Computed values

HSE06 on r2SCAN geometries predicts that a Ga atom (bonded to 4 O at 1.79 to 1.86 Å) in amorphous InGaZnO$_4$ (a-InGaZnO$_4$) (defect-free, quenched sample 8) (remark: such values missed their lab check; a learned potential made the glass) has a nuclear quadrupole coupling constant C_Q of ⁷¹Ga of -12.7 MHz.